DFT results

r2SCAN predicts that Ca₃NbAs₃O (Pnma) has an energy separation between the two highest valence bands of 0.00 eV.
r2SCAN predicts that Sr₃ZrTi₂O₉ (P3̄m1) has an energy separation between the two highest valence bands of 0.00 eV.
r²SCAN+rVV10 predicts that Ra₃TeSe₂ (P3̄m1) has an energy separation between the two highest valence bands of 0.00 eV.
r2SCAN predicts that CdHfSiO₅ (C2/c) has an energy separation between the two highest valence bands of 0.00 eV.
r²SCAN+rVV10 predicts that C₇H₁₃N₃ (P1̄) has an energy separation between the two highest valence bands of 0.12 eV.
r²SCAN+rVV10 predicts that NaAgPbCl4 (Imma) has an energy separation between the two highest valence bands of 0.14 eV.
r²SCAN+rVV10 predicts that SrLaAuSe2S (Cmcm) has an energy separation between the two highest valence bands of 0.00 eV.
r2SCAN predicts that cubic double perovskite Pb₂MgWO₆ has an energy separation between the two highest valence bands of 0.12 eV.
r²SCAN+rVV10 predicts that Na₃CdIn₃Cl₈ (R3̄m) has an energy separation between the two highest valence bands of 0.00 eV.
r2SCAN gives K₂Bi₂Al₂O₇ (P3̄m1) an energy separation between the two highest valence bands of 0.03 eV.
r²SCAN+rVV10 gives ordered Ba₀.₅Sr₀.₂₅Ca₀.₂₅Se (P2/m) an energy separation between the two highest valence bands of 0.00 eV.
r²SCAN+rVV10 gives CsBaPSe₄ (P2₁/m) an energy separation between the two highest valence bands of 0.11 eV.
r2SCAN predicts that Ba₂NF (Fd3̄m) has an energy separation between the two highest valence bands of 0.00 eV.
r2SCAN predicts that KCd2AcF8 (I-4m2) has an energy separation between the two highest valence bands of 0.00 eV.
r²SCAN+rVV10 predicts that Ca₅GaBr₅ (C2/m) has an energy separation between the two highest valence bands of 0.00 eV.
r²SCAN+rVV10 predicts that SrPb₂P₂ (R3̄m) has an energy separation between the two highest valence bands of 1.21 eV.
r²SCAN+rVV10 gives RbBaAsSe₄ (P2₁/m) an energy separation between the two highest valence bands of 0.14 eV.
r²SCAN+rVV10 predicts that C30H26F8S2 (P-1) has an energy separation between the two highest valence bands of 0.62 eV.
r²SCAN+rVV10 predicts that OsC₃O₃I₂ (C2/m) has an energy separation between the two highest valence bands of 0.00 eV.
r2SCAN gives Sr₂ZnPoO₆ (C2/m) an energy separation between the two highest valence bands of 0.11 eV.
r2SCAN predicts that MgHgP₂O₇ (P1̄) has an energy separation between the two highest valence bands of 0.14 eV.
r2SCAN predicts that KLa5S8 (I-4) has an energy separation between the two highest valence bands of 0.00 eV.
r²SCAN+rVV10 gives TlTbIn₂Cl₆ (R3) an energy separation between the two highest valence bands of 0.30 eV.
r²SCAN+rVV10 predicts that C₁₄H₁₃N₃O₂S (P1̄) has an energy separation between the two highest valence bands of 0.00 eV.